Calculated properties

We ran LAK on r2SCAN geometries on an O atom (bonded to 2 In and 2 Zn; 3.41 Å from the defect) at an O vacancy holding one H (charge -1; as H on metal; the missing O was bonded to 1 In and 2 Ga; nearest metals Zn at 1.7 Å, In at 1.8 Å, In at 2.3 Å, In at 2.4 Å and Ga at 3.5 Å) in amorphous In-Ga-Zn-O (In:Ga:Zn = 4:1:1) (remark: such values missed their lab check; a learned potential made the glass; metals trap two of the electrons, and in HSE06 such forms are almost never as stable as charge +1) and found that its nuclear quadrupole coupling constant C_Q of ¹⁷O is 2.49 MHz.

We ran harmonic transition-state theory on optB88-vdW//rev-vdW-DF2 on RuO3(OH)* → RuO4* + H* on Ru(10-15) (remark: the same calculation in rev-vdW-DF2 missed its lab check on barriers) and found that its log10 of the forward rate coefficient in s⁻¹ at 200 °C is 3.5, its log10 of the forward rate coefficient in s⁻¹ at 300 °C is 5.1, its log10 of the forward rate coefficient in s⁻¹ at 400 °C is 6.3 and its log10 of the site-normalized backward rate constant in s⁻¹ at unit coverages, 300 °C is 3.3.

When the Σ3 (441)/(225)[1-10] asymmetric tilt grain boundary in CsCl-type RhAl is calculated with DFT-PBEsol (remark: not checked against measurements), the interfacial work of separation is 3.23 J m⁻².

When a vacant O site near the interface of orthorhombic-phase Hf0.5Zr0.5O2(100) on amorphous SiO2 (0.6 Å into the amorphous SiO2 from interface 1, total charge +1, reaction: H in the O vacancy → the vacancy + H on a nearby anion) is calculated with HISS + transition-state theory with a kT/h prefactor (remark: one path at one site in one model; not checked against measurements), the log10 of the zero-point-energy-corrected forward reaction frequency in Hz (s⁻¹) at 125 °C is -18.9, the log10 of the zero-point-energy-corrected forward reaction frequency in Hz (s⁻¹) at 400 °C is -5.7, the base-10 logarithm of the reverse rate constant (s⁻¹) including zero-point energy at 125 °C is 8.1 and the base-10 logarithm of the reverse rate constant (s⁻¹) including zero-point energy at 400 °C is 10.3.

We ran ωB97M-V//ωB97X-D3(BJ) on the gas-phase dissociative electron attachment e⁻ + Hacac → CH3C(OH)CHCO + CH3⁻ (parent molecule: acetylacetone (enol)) (remark: not checked against measurements) and found that its thermochemical threshold at 0 K is 3.75 eV.

We ran DFT (LDA) on the polar Pca2₁ phase of HfO2 with 3.12 cat.% Ca and compensating vacancies on 1.56% of O sites ((001) film at +2% biaxial strain, one quasi-random Hf31CaO63 cell) (remark: not checked against measurements) and found that its a-axis lattice parameter is 5.289 Å, its lattice constant b is 5.080 Å and its unit-cell edge c is 4.952 Å.

We ran optB88-vdW//rev-vdW-DF2 on iridium (211) substrate carrying an adsorbed layer of atomic boron (1.09 nm² cell) (remark: at best metastable in rev-vdW-DF2; lies above a mixture of thinner and denser layers in rev-vdW-DF2) and found that its ΔEf per adsorbate at 7.3 nm^-2 vs. BH3(g) and H2(g), mean is -1.41 eV.

When the Si(GeH3)2(OH)-SiH3/HF2⁻ etch reaction (SiGe cluster model, Si-Si bond breaking, aqueous) (3 further explicit waters, etchant at 1 mol/L, associative path) is calculated with LC-ωPBE-D3(BJ)/SMD//B3LYP-D4 (remark: this method missed its lab check), the ΔG(separated reactants → reactant complex) at 25 °C is 20.8 kJ/mol, the ΔG(separated reactants → TS1) for Si-F formation with 2 H transfers at 25 °C is 62.7 kJ/mol, the relative Gibbs energy of intermediate 1 (adduct, 25 °C, separated reactants = 0) is 42.0 kJ/mol, the G(TS2) − G(separated reactants) for the Si–Si bond-breaking step at 25 °C is 96.7 kJ/mol, the Gibbs free energy of the second intermediate (bond cleaved, new group on the central atom) relative to the separated reactants at 25 °C is 87.2 kJ/mol and the relative free energy of the product complex (PC) at 25 °C, with the sum of the isolated reactants set to zero is -74.9 kJ/mol.